Task: estimate the SOGGA result for a (110) film of CaYS2 (about 11 Å thick ({100} on the underlying cubic axes), with Sr for the outermost Ca) (remark: doubtful).
Answer: work function 1.84 eV

Q: What does r²SCAN give for the (11-20) face of iron germanide (Fe5Ge) in P-3m1, trigonal (6.0 Å film)?
A: The work function is 4.65 eV.

Q: What does HSE give for a slab cut parallel to the (11-20) plane of intermetallic Co2Ni7 (about 8 Å thick ({211} on the underlying cubic axes), with Cu for the outermost Ni) (remark: doubtful)?
A: The work function is 4.28 eV.

Task: estimate the r2SCAN+SOC result for the (101) face of zirconium gold arsenide (Zr4AuAs) in P4/mcc, tetragonal (6.3 Å film).
Answer: work function 3.56 eV